Calculated properties

compound; space group; system; functional; remark; result
orthorhombic In2NAs; Pmc2_1, No. 26; V_In^0 center (site 1 of 2), supercell of 32 atoms; HSE06; -; DOS near E_F (about ±0.4 eV) 0.222 states/eV per atom
hexagonal TiIrGe; P-62c, No. 190; Nb_Ti center, substitution level 1/12; r2SCAN+SOC; -; DOS near E_F (about ±0.4 eV) 0.365 states/eV per atom
monoclinic HfZr2TaSe8; P2/m, No. 10; Hf_Zr^0 center (site 2 of 2), supercell of 24 atoms; MS0; -; DOS near E_F (about ±0.4 eV) 0.293 states/eV per atom
monoclinic Ta4Nb4AsP7; Cm, No. 8; Hf_Ta center (site 2 of 4), substitution level 1/8; r2SCAN; -; DOS near E_F (about ±0.4 eV) 0.291 states/eV per atom
tetragonal LaYAgCu; P4mm, No. 99; Cd_Cu center, substitution level 1/8; HSE06; -; DOS near E_F (about ±0.4 eV) 0.672 states/eV per atom
cubic CaCu4In; F-43m, No. 216; V_Cu^0 center, supercell of 24 atoms; r2SCAN; -; DOS near E_F (about ±0.4 eV) 0.429 states/eV per atom
SrLa2P; Cm; -; SCAN+rVV10; -; DOS near E_F (about ±0.4 eV) 1.232 states/eV per atom
Ca3LaNi8; R3m; neutral Ca vacancy (next to 3 Ca, 1 La and 12 Ni), 36-atom cell; r2SCAN+rVV10; -; DOS near E_F (about ±0.4 eV) 0.785 states/eV per atom
CaRu6P4; P-6m2; neutral Ru vacancy (4-fold site), 33-atom cell; r2SCAN; doubtful: the average over energy may be far from the value at the Fermi level itself, and can even change the other way; DOS near E_F (about ±0.4 eV) 0.521 states/eV per atom
hexagonal SrNi2Al9; P6/mmm, No. 191; V_Al^0 center (2-fold site), supercell of 24 atoms; rMGGAC; doubtful: the run may have ended in a false, metastable or unconverged electronic or spin state; DOS near E_F (about ±0.4 eV) 0.199 states/eV per atom
rhombohedral Ta2RhC; R-3m, No. 166; vanadium dopant on a Ta site, substitution level 1/14; r2SCAN+SOC; -; DOS near E_F (about ±0.4 eV) 0.521 states/eV per atom
tetragonal LaScIn; P4/nmm, No. 129; Sn_In center, substitution level 1/8; r2SCAN+D3(BJ)-ATM; -; DOS near E_F (about ±0.4 eV) 1.259 states/eV per atom
TiMo3Si2C6; P3m1; V substituting for Ti, 1 in 4; v2-sregTM; -; DOS near E_F (about ±0.4 eV) 0.449 states/eV per atom
4Hc-TaSe2; P6_3mc, No. 186; -; rVV10; -; DOS near E_F (about ±0.4 eV) 0.691 states/eV per atom
CoAl3; P-1; -; HSE06; -; DOS near E_F (about ±0.4 eV) 0.199 states/eV per atom
orthorhombic Pt4TiSi3; Cmm2, No. 35; -; HSE03; doubtful: the cells may differ in a second way, such as a distortion that only some of them made, so their differences needn't come from the stated change; DOS near E_F (about ±0.4 eV) 0.240 states/eV per atom
TiNi3Si8; R-3m; Ge substituting for Si (site 1 of 4), 4.17% Ge; vdW-DF2; -; DOS near E_F (about ±0.4 eV) 0.457 states/eV per atom
trigonal Zr3IrRhAuZn3; P3, No. 143; V_Zn^0 center, supercell of 27 atoms; HSE06; -; DOS near E_F (about ±0.4 eV) 0.492 states/eV per atom
K2TiNbO6; P4mm; -; r2SCAN+rVV10; -; "DOS near E_F (about ±0.4 eV) 0.336 states/eV per atom; spin polarization near E_F -64.11 %; highest spin magnetic moment among all atomic sites 0.340 Bohr magnetons"
1T-PdSe2; P-3m1, No. 164; Pd_Se^0 center, supercell of 27 atoms; HSE12s; -; DOS near E_F (about ±0.4 eV) 0.305 states/eV per atom
rhombohedral Ni2AuSn4; R-3m, No. 166; As_Au center, substitution level 1/4; HSE03; -; DOS near E_F (about ±0.4 eV) 0.321 states/eV per atom
triclinic La6GeP2Te3; P-1, No. 2; Ge_P^0 center, supercell of 36 atoms; HSE06; -; DOS near E_F (about ±0.4 eV) 0.290 states/eV per atom
cubic V2MoMn; Fm-3m, No. 225; Ti_V center, dopant: Ti, 25%; PBEsol; -; DOS near E_F (about ±0.4 eV) 0.797 states/eV per atom
Au2Cu; I4/mmm; -; OFR2; -; DOS near E_F (about ±0.4 eV) 0.283 states/eV per atom
monoclinic Zr7TaC4N4; Pm, No. 6; -; AM05; -; DOS near E_F (about ±0.4 eV) 0.321 states/eV per atom
tetragonal Hf4ZrC4; I4/m, No. 87; -; PBEsol; -; DOS near E_F (about ±0.4 eV) 0.279 states/eV per atom
FePtNi5; R3m; Co substituting for Ni (site 3 of 5), 5% Co; PBEsol; -; "DOS near E_F (about ±0.4 eV) 1.282 states/eV per atom; spin polarization near E_F -59.75 %; net spin magnetic moment per cell 25.82 Bohr magnetons; highest spin magnetic moment among all atomic sites 2.622 Bohr magnetons"
tetragonal Sr14CaMg; P4/mmm, No. 123; Mg_Sr^0 center (site 3 of 5), supercell of 32 atoms; r2SCAN; -; DOS near E_F (about ±0.4 eV) 1.194 states/eV per atom
tetragonal Ca2Pt7ZnP3; I-4m2, No. 119; V_Pt^0 center (site 1 of 4), supercell of 26 atoms; r2SCAN; -; DOS near E_F (about ±0.4 eV) 0.329 states/eV per atom
monoclinic PtSeTe; C2/m, No. 12; In_Pt center (next to 6 Se), dopant: In, 8.33%; rev-vdW-DF2; -; DOS near E_F (about ±0.4 eV) 0.339 states/eV per atom
orthorhombic ZrGaAl; Pnma, No. 62; Zr_i^0 center, supercell of 24 atoms; HSE06; -; DOS near E_F (about ±0.4 eV) 0.350 states/eV per atom
tetragonal Mg2Pd9In; P4/mmm, No. 123; Al_In center, substitution level 1/4; HSE06; -; DOS near E_F (about ±0.4 eV) 0.596 states/eV per atom